Calculated properties

1. N impurity at the hcp Ru (10-13)[1-210] symmetric tilt GB, interstitial solute, N/A = 2.25 nm⁻²: r²SCAN shortest N-Ru contact 1.93 Å, N solute Bader net charge -1.06 e, change in grain boundary normal expansion with respect to the clean boundary 0.10 Å